Simulation summary

ZnInGaO4 [R3m], Mn on In's site, ordered model, charge +1, 3 unpaired electrons, no free-carrier scattering, 1e20 defects/cm³
functional: PBEsol (partly with r²SCAN force constants) + T-matrix and Boltzmann transport
remark: the same calculation in r2SCAN missed its lab check on dopants that give free carriers; the defect's scattering is probably a little low; leaves out scattering by the defect's spin or reorientation; the change in the bonds probably reaches beyond the atoms calculated; the real, disordered material conducts heat much less well
lattice thermal conductivity at 300 K (perpendicular to c): 22.8 W/(m K)
lattice thermal conductivity at 300 K (along c): 15.5 W/(m K)

SiO2(101) (α-cristobalite, single SiOH: 4.9 nm⁻²), N atom (in C8H17N2Ni; bonded to 2 C and Ni; accepting an H bond from O; one of 2 alike) of the adsorbed product of the step O-H* + Ni(iPr-amd)2 → O-Ni(iPr-amd)* + HiPr-amd (iPr-amd = N,N'-diisopropylacetamidinato), adsorbate coverage of 0.61 per nm²
functional: r²SCAN on r²SCAN+rVV10 geometries
remark: the product may have lower forms
Bader charge of N (ground state): -1.28 e
Bader charge of N (with the core hole, counting its charge): -1.21 e
adsorbate's gain of Bader electrons with the core hole (which overstates the charge transfer): 0.18
range of the initial-state N 1s shifts over the like atoms (highest less lowest): 0.30 eV

H-passivated Ge(100)-(2×1), each dimer atom bonded to one H, reaction Ge-H* + AlMe2(OiPr) → Ge-Me* + AlHMe(OiPr) (ligand's swap with surface hydrogen), 1.28 nm² surface cell
functional: r²SCAN+rVV10
remark: not checked against measurements
adsorption energy before reaction (negative if bound): -0.62 eV
reaction energy (from the separated reactants to the separated products): 0.14 eV
reaction energy (from the separated reactants to the adsorbed products, before desorption): -0.39 eV
desorption energy of the gaseous product: 0.53 eV

C [Fd-3m], Sn on C's site next to interstitial H, net spin 1 μB at charge 0 and 0 μB at charge -1
functional: r2SCAN
remark: the pair isn't bound at some charges; from an extrapolated curve; such barriers missed their lab check, and real ones can be far lower
classical capture barrier from the configuration-coordinate curves (electron capture at charge 0): 0.73 eV

unpassivated Si(111) surface in the 2×2 adatom–rest-atom structure, O atom (bonded to H and C; donating an H bond to O) of intact adsorbed acetylacetone (enol), adsorbate coverage of 0.65 per nm²
functional: r²SCAN+rVV10
remark: the real surface's full reconstruction is left out; at best metastable, as a reacted form is lower
bond length O-H: 0.97 Å
bond length O-C: 1.42 Å
hydrogen-bond length from H to its acceptor (donated to O): 1.95 Å
height above the adsorbate-free surface's top heavy atom: 1.3 Å

BN [F-43m], Be on B's site next to Si on B's site, charge 0, atom: N with 2 B at 1.53 Å, 1 Si at 1.65 Å and 1 Be at 1.66 Å, 1.7 Å from the defect
functional: PBEsol ΔSCF on r²SCAN geometries
remark: such values missed their lab check
core-level N 1s binding-energy shift (relative to the perfect crystal): -0.52 eV

hydroxylated monoclinic ZrO2(-111), with 4.5 bridging OH per nm², C atom (bonded to 2 H and 2 C; one of 2 alike) of intact adsorbed BuSH, coverage 0.75 per nm²
functional: r²SCAN+rVV10
remark: at best metastable, as a reacted form is lower; a bond of the surface opens
bond length C-H: 1.10 Å
shortest bond length C-C: 1.52 Å
longest bond length C-C: 1.53 Å
height above the adsorbate-free surface's top heavy atom: 1.6 Å

MgO [Fm-3m], Sc on Mg's site next to interstitial H, charge 0, C3v symmetry
functional: RPBE at r²SCAN's lattice
bond length H-Sc (at the defect): 1.715 Å

substitutional P on the Si site with added H near the Si4O5N2/Si(001) interface, located in Si, interface 1 at a distance of 3.5 Å
functional: HSE06
remark: one site in one model; its depth differs with its charge
net spin moment (charge state 0): 0.00 μB

rearranged bare β-Si3N4(0001) after hydrogen adsorption to a coverage of 12.0 nm⁻², 1.50 nm² surface cell
functional: r²SCAN+rVV10
remark: a rebuilt layer, which a real surface needn't reach
mean Bader charge before the modification (surface N bonded to 1 H of the added atoms): -2.34 e
mean Bader charge after the modification (surface N bonded to 1 H of the added atoms): -1.99 e
mean length of the intact back bonds to Si before the modification (surface N bonded to 1 H of the added atoms): 1.745 Å
mean length of the intact back bonds to Si after the modification (surface N bonded to 1 H of the added atoms): 1.716 Å

RuSi [Pm-3m, #221], (110)[1-10] shear loading, all other σ_ij = 0
functional: r2SCAN
remark: this method missed its lab check; in r2SCAN an instability sets in before the peak
ideal shear strength (first peak of the true stress): 21.9 GPa
ratio of the ideal strength to the shear modulus: 0.110

rutile-phase TiO2(110) without adsorbates, reaction ZnEt2 → ZnEt* + Et* (dissociative adsorption), 1.15 nm² surface cell
functional: RPBE//r²SCAN+rVV10
remark: not checked against measurements; sensitive to the slab's thickness
adsorption energy before reaction (negative if bound): 0.53 eV
reaction energy (from the separated reactants to the product): 0.35 eV